Simulation summary

r²SCAN with spin–orbit coupling gives ScPtGa [Pnma] (remark: not checked against measurements) an EPC constant λ of 0.483, a λ$_{tr}$ along the a axis of 0.576, a λ$_{tr}$ along the b axis of 0.480, a transport electron-phonon coupling strength λ$_{tr}$ for current along c of 0.475 and an ω$_{ln}$ (log-averaged phonon frequency) of 10.8 meV.